Simulation summary

Crystal & Space group & Case & Method & Remark & Specific surface energy [J/m2] & measured \\
\hline
ScPdIn$_{2}$(110) & #12 & slab thickness = 9.0 Å & HSE06 hybrid DFT & doubtful: it includes the strain energy of another functional's geometry & 1.06 & - \\
Ti3V2C5 & C2/m & (010) surface, 6.3 Å film & r2SCAN+rVV10 & - & 1.83 & - \\
MgMo4Ir5 & P4/mmm & (110) surface, 5.9 Å film & SevenNet-l3i5 (machine-learned potential) & - & 2.42 & - \\
3R-ScAgO$_{2}$(11-20) & - & slab thickness = 9.6 Å & optB88-vdW & - & 1.27 & - \\
V$_{3}$Co$_{7}$(100) & #12 & slab thickness = 18.6 Å & r2SCAN meta-GGA & doubtful: the cells may be in different spin or electronic states, so their differences needn't come from the stated change & 2.99 & - \\
AuAl(110) & #129 & slab thickness = 10.0 Å & r2SCAN meta-GGA & - & 0.53 & - \\
In$_{5}$P$_{3}$As$_{2}$(100) & #5 & slab thickness = 4.7 Å & DFT (PBEsol) & - & 0.89 & - \\
Cs$_{2}$Zn$_{2}$STe$_{2}$(110) & #12 & slab thickness = 12.4 Å & DFT (PBEsol) & - & 0.21 & - \\
Co2 Cu1 F8 Sr1 & Cmmm & (010) surface plane, film 7.2 angstroms in thickness & r2SCAN+rVV10 & - & 0.49 & - \\
Pu2Ni2Sn & P4/mbm & (100) surface, 7.0 Å film & optPBE-vdW & not the ground state; doubtful: it includes the strain energy of another functional's geometry & 1.37 & - \\
Ir3Pt & I4/mmm & (100) surface, 3.8 Å film & DFT (PBEsol) & - & 2.96 & - \\
BeCd$_{3}$S$_{4}$(100) & #121 & slab thickness = 11.2 Å & HSE06 hybrid DFT & - & 1.07 & - \\
ScGa2AlO6 & C2/c & (001) surface, 10.3 Å film & BEEF-vdW & doubtful: it includes the strain energy of another functional's geometry & 1.34 & - \\
Zr$_{5}$TiZn$_{6}$(010) & #65 & slab thickness = 13.8 Å & HSE06 hybrid DFT & doubtful: it includes the strain energy of another functional's geometry & 1.88 & - \\
Sr$_{2}$InNbO$_{6}$(010) & #14 & slab thickness = 5.8 Å & HSE06 hybrid DFT & - & 0.96 & - \\
In$_{2}$GeSTe$_{2}$(100) & #107 & slab thickness = 8.4 Å & MS0 & doubtful: it includes the strain energy of another functional's geometry & 0.14 & - \\
PdHg(001) & #198 & slab thickness = 13.0 Å & r2SCAN+D3(BJ)-ATM+SOC & doubtful: it includes the strain energy of another functional's geometry & 0.96 & - \\
Zr$_{4}$Ag(101) & #139 & slab thickness = 9.4 Å & MS-PBEl & doubtful: it includes the strain energy of another functional's geometry & 1.76 & - \\
WMoPt$_{4}$(110) & #123 & slab thickness = 3.9 Å & rev-vdW-DF2 & doubtful: it includes the strain energy of another functional's geometry & 2.72 & - \\
Nb$_{5}$In$_{2}$(100) & #12 & slab thickness = 5.0 Å & DFT (PBEsol) & - & 2.07 & - \\
CuZn$_{2}$P$_{2}$O$_{8}$(001) & #2 & slab thickness = 18.4 Å & r2SCAN meta-GGA & - & 0.39 & - \\
silver indium selenide(11-20) & #166 & slab thickness = 7.9 Å & HSE06 hybrid DFT & doubtful: it includes the strain energy of another functional's geometry & 0.09 & - \\
Pd$_{3}$Cu$_{7}$(100) & #12 & slab thickness = 19.3 Å & DFT (PBEsol) & - & 1.95 & - \\
InAu$_{2}$SnBi(010) & #12 & slab thickness = 6.7 Å & HSE06 hybrid DFT & doubtful: it includes the strain energy of another functional's geometry & 0.54 & - \\
CoPt$_{2}$Cu$_{2}$(10-11) & #166 & slab thickness = 6.9 Å & EAM (force field) & - & 2.44 & - \\
Pt$_{2}$CuZn(11-20) & #166 & slab thickness = 6.9 Å & HSE06 hybrid DFT & doubtful: it includes the strain energy of another functional's geometry & 1.67 & - \\
MnPd$_{10}$(001) & #12 & slab thickness = 11.8 Å & PET-OMat-S (machine-learned potential) & - & 1.60 & - \\
Ta3Mo & Immm & (010) surface, 6.9 Å film & r2SCAN+SOC & doubtful: it includes the strain energy of another functional's geometry & 2.79 & - \\
LaAg5Zn7 & C2 & (100) surface, 9.1 Å film & r2SCAN meta-GGA & - & 1.05 & - \\
zirconia(001) & #12 & slab thickness = 13.0 Å & SevenNet-0+D3(BJ) (machine-learned potential) & - & 1.32 & ZrO2 (amorphous): mean surface energy = 0.7 J/m² (surface enthalpy, derived from calorimetric data) \\
V$_{9}$Ir(100) & #12 & slab thickness = 12.0 Å & r2SCAN+SOC & - & 3.42 & - \\
MoPAs & C2/m & (110) surface, 11.8 Å film & r2SCAN+SOC & doubtful: it includes the strain energy of another functional's geometry & 1.29 & - \\